Computed values

We ran LDA on the (001) facet of orthorhombic Y$_2$GeSb in Cmcm (6.1 Å slab) and found that its density of states within about 0.2 eV of the Fermi energy is 0.649 states/eV per atom.
We ran HSE06 on a film, in (100) orientation, of Rh$_4$Ni$_5$ (approximately 8 Å thick, {110} in cubic notation, with cobalt replacing the outermost nickel) (remark: doubtful) and found that its electron work function is 4.1 eV.